Calculated properties

wolframite-type MgMoO₄ by r2SCAN meta-GGA (remark: has imaginary modes) → wavenumber of the most imaginary phonon mode -18 cm^-1, ω_max 929 cm^-1, zone-center wavenumber ν_LO of the highest longitudinal mode 923 cm^-1
F₅O₂Y₃ [Pnma, #62], at 600 K by r2SCAN meta-GGA → a-axis phonon thermal conductivity κ_ph 2.2 W/(m·K), κ_ph ∥ b 1.4 W/(m·K), lattice thermal conductivity κ_l in the c direction 1.7 W/(m·K)
Ag₂GeSSe₂ [Cmc2₁, #36] by r2SCAN and r2SCAN+rVV10 (remark: signs depend on the cell's orientation) → Pockels tensor component r33 -8.02 pm/V, Pockels tensor component r51 5.71 pm/V, Pockels tensor component r23 5.55 pm/V, Pockels tensor component r13 5.30 pm/V, Pockels tensor component r42 4.05 pm/V
CsN₃O₁₁U [R3̄c, #167] by r2SCAN meta-GGA → wavenumber of the highest-lying longitudinal polar phonon 1576 cm^-1
InO₃Pr perovskite by r2SCAN meta-GGA → wavenumber of the most intense infrared band 378 cm^-1, I_IR of the strongest band 663 km/mol, total intensity of the IR-active modes 3957 km/mol, wavenumber of the highest-lying longitudinal polar phonon 618 cm^-1
orthorhombic AgO₃Ta, electron transport by r2SCAN+SOC → maximum S²σ/τ at 300 K 25 ×10¹⁰ W/(m K² s), maximum S²σ/τ at 600 K 63 ×10¹⁰ W/(m K² s), maximum S²σ/τ at 900 K 97 ×10¹⁰ W/(m K² s)
Magnéli phase O₁₅Ti₈ by r2SCAN+U (remark: without LO-TO splitting) → highest optical phonon frequency at Γ 805 cm^-1
kesterite Cu₂MgSe₄Sn, at 300 K by r2SCAN meta-GGA → phonon frequency at 50% of cumulative κ_lat (grain size 100 nm) 40 cm^-1, phonon frequency at 90% of cumulative κ_lat (grain size 100 nm) 81 cm^-1
Sr2CoF6 [P21/c] by r2SCAN+U and HSE06 → wavenumber of the highest-lying longitudinal polar phonon 485 cm^-1
BiCa₄OSb [I4mm, #107] by r2SCAN and r2SCAN+rVV10 → ε_s 19
Mo4Ni2C [Fd-3m] by r2SCAN meta-GGA → Mo-projected mean phonon frequency 182 cm^-1, Ni-projected mean phonon frequency 213 cm^-1, C-projected mean phonon frequency 594 cm^-1
ZnTa2O6 [Imm2] by r2SCAN meta-GGA (remark: signs depend on the cell's orientation) → r33^el 2.42 pm/V, r42^el -0.56 pm/V, r51^el -0.35 pm/V, r23^el -0.51 pm/V, r13^el -0.30 pm/V
CaO₉Zr₄ [C2/m, #12], holes by r2SCAN+SOC → absolute Seebeck coefficient S(T = 600 K) at doping level N = 1e+18 cm⁻³ 735 μV/K, absolute Seebeck coefficient S(T = 600 K) at doping level N = 1e+19 cm⁻³ 537 μV/K, absolute Seebeck coefficient S(T = 600 K) at doping level N = 1e+20 cm⁻³ 344 μV/K, absolute Seebeck coefficient S(T = 600 K) at doping level N = 1e+21 cm⁻³ 182 μV/K
Cl₄FeNa [P2₁2₁2₁, #19] by r2SCAN+U+rVV10 → E_hull 12 meV atom⁻¹, ρ_calc 2.44 g/cm³
BaP3 [P21/c], holes by HSE06+SOC → maximum S²σ/τ at 300 K 21 ×10¹⁰ W/(m K² s), maximum S²σ/τ at 600 K 36 ×10¹⁰ W/(m K² s), maximum S²σ/τ at 900 K 40 ×10¹⁰ W/(m K² s)
Ca₃STe₂ [P3̄m1, #164] by r2SCAN+rVV10 and r2SCAN → electron–LO-phonon coupling constant α_e 1.22, binding energy of the electron polaron 40 meV, electron polaron effective mass 0.49 m_0, Fröhlich coupling constant α for holes 1.34, hole polaron stabilization energy 44 meV, m* (hole polaron) 0.71 m_0